DFT results

Calculations on K6H2ICl3 (C2/m, no. 12) with r2SCAN+rVV10 shifted to the HSE06 gap yield a direct-transition absorption onset at α = 1 × 10⁴ cm⁻¹ of 5.04 eV, a calculated E_onset − E_g of 0.35 eV, a direct-transition absorption onset at α = 10 × 10⁴ cm⁻¹ of 5.13 eV, an absorption coefficient at 589 nm from direct transitions of 0.00 per μm and a photovoltaic efficiency limit of a 0.5 μm film from direct optical transitions of 0.0 %.
With r2SCAN meta-GGA, we obtain for MgZr4Cu (P4/mmm, no. 123) a partial DOS of Zr 4d states at E_F per eV and Zr atom of 0.72 and a partial DOS of Cu 3d states at E_F per eV and Cu atom of 0.080.
Calculations on Eu2SnBr6 (R-3m) with r2SCAN+rVV10 yield a DOS(E_F) (with SOC) of 0.28 per eV per atom.
With r2SCAN+U+rVV10, we obtain for In2TiCl5 (Cm, no. 8) an E above hull of 70 meV per atom and a ρ_calc of 3.07 g cm⁻³.
Calculations on BaMgAgAu (R3m) with r2SCAN meta-GGA (remark: metallic, and in good metals electrons carry most of the heat) yield a Wiedemann–Franz estimate of κ_e at T = 300 K of 41 W/m·K, a bulk-to-shear modulus ratio of 2.25, a P-wave velocity V_P of 3.07 km s⁻¹, a sound velocity v_T (shear mode) of 1.62 km s⁻¹, a Debye sound velocity v_D of 1.81 km s⁻¹, a Debye temperature T_D of 178 K and an amorphous limit of the lattice thermal conductivity of 0.38 W/m·K.
With r2SCAN meta-GGA, we obtain for Fe6CoRh (Cmmm, no. 65) a width of the hyperbolic region of 0.00 eV and an interband ε_2 averaged over 800–2500 nm of 32.
Calculations on BaPuF5 (P4/mmm, no. 123) with r2SCAN shifted to the HSE06 gap yield a static refractive index n(0) of 1.60, an optical permittivity ε_opt of 2.54, a n(589 nm) of 1.61, an optical anisotropy Δn in the long-wavelength limit of 0.033, a birefringence at 589 nm of 0.036 and an Abbe coefficient of 86.
With r2SCAN meta-GGA, we obtain for Hf3NiCu2Zn3 (P-62m) a bare Drude plasma energy of 3.58 eV, a lowest principal unscreened plasma frequency of 2.39 eV, a lowest volume plasmon energy E_p of 15.21 eV, a fraction of incident sunlight absorbed by an opaque specimen of 43 %, a visible light transmittance of a 10 nm film of 17 % and a width of the hyperbolic region of 0.00 eV.
Calculations on MnRhAl2 (P4/mmm, no. 123) with r2SCAN meta-GGA yield a Mn 3d orbital occupancy per atom of 5.8, a centroid of the occupied Mn 3d PDOS (E_F = 0) of -2.85 eV, a Rh 4d orbital occupancy per atom of 8.5, a centroid of the occupied Rh 4d PDOS (E_F = 0) of -3.22 eV, an Al 3p orbital occupancy per atom of 2.3 and a centroid of the occupied Al 3p PDOS (E_F = 0) of -4.26 eV.
With r2SCAN+rVV10, we obtain for C10H12IN3O6S (P21/m) an absolute value of eQV_zz/h at the iodine nucleus of 1883 MHz and a frequency of the uppermost I NQR line of 563 MHz.
With r2SCAN meta-GGA, we obtain for Na3Cr3SnSe8 (R-3m, no. 166) an ab-plane hole mass of 1.0 m_0 and a m_h* along c of 4.4 m_0.
Calculations on Hf5PtZn4 (P4/mmm, no. 123) with r2SCAN meta-GGA yield an ε_2 at 3 eV excluding the intraband (Drude) term of 13 and an ε_2 at 5 eV excluding the intraband (Drude) term of 9.4.